Simulation summary

monoclinic HfO$_{2}$(001) fluorinated with 7.6 bridging F/nm², recoil ejection of HfF2 from the surface, outward-normal kick to the whole HfF$_{2}$ group incl. shared ligands, 4 Hf-O and 2 F-Hf bonds to the surface, Hf 1.13 Å below the highest atom, 1.06 nm² cell, 0 K, one trajectory, 15.49 eV recoil / r²SCAN molecular dynamics (remark: may be off, as the trajectory didn't conserve energy well) / ΔE$_{pot}$(t = 15.17 fs): 2.05 eV / ΔE$_{pot}$(t = 31.34 fs): 4.26 eV / ΔE$_{pot}$(t = 49.08 fs): 6.51 eV / ΔE$_{pot}$(t = 70.08 fs): 8.88 eV / ΔE$_{pot}$(t = 94.08 fs): 10.15 eV / ΔE$_{pot}$(t = 127.39 fs): 10.55 eV
initially bare Mo(100), then modified (added S: 7.6 per nm²), recoil ejection of MoS from the surface, kick along the outward normal to the group MoS as a whole with ligands that it shared with its neighbours, which has 9 Mo-Mo, 3 Mo-S and 4 S-Mo bonds to the surface and whose Mo lies 1.25 Å below the highest atom, 0.79 nm² cell at 0 K, one trajectory after a recoil of 10.25 eV / r²SCAN molecular dynamics / ΔE$_{pot}$(t = 145.3 fs): 7.64 eV / ΔE$_{pot}$(t = 181.69 fs): 7.79 eV / ΔE$_{pot}$(t = 223.14 fs): 8.15 eV
amorphous SiO$_{2}$ covered with Si-CH$_{3}$ at 4.1 per 100 Å², one impact of a neutral 15 eV Ar atom, 0° incidence, aimed 0.1 Å from the midpoint of the widest opening between the uppermost atoms, line of flight 1.83 Å from an O atom lying 1.7 Å beneath the top and 1.53 Å from another O atom lying 2.5 Å beneath the top, T$_{slab}$ = 0 K, depths below the topmost host atom (negative above) / r²SCAN molecular dynamics (remark: the total energy wasn't well conserved; one trajectory, not a mean; a learned potential made the glass) / ΔE$_{pot}$(t = 433.3 fs): 2.81 eV
initially bare Si(100), with buckled dimers (p(2×2)), after adding 10.2 Cl per nm², one impact of a neutral 5 eV H atom, incident along the normal, aimed at a point 0.1 Å from the highest Si atom, on a line that passes 1.85 Å from Cl 1.0 Å above the top and 0.10 Å from Si at the top, slab at 0 K, depths below the host's highest atom, negative above it / r²SCAN molecular dynamics (remark: one trajectory, not a mean) / ΔE$_{pot}$(t = 0.3 fs): -0.03 eV / ΔE$_{pot}$(t = 2.3 fs): 0.04 eV / ΔE$_{pot}$(t = 4.4 fs): 0.35 eV / ΔE$_{pot}$(t = 6.6 fs): 1.05 eV / ΔE$_{pot}$(t = 8.9 fs): 4.74 eV / ΔE$_{pot}$(t = 10.6 fs): 1.95 eV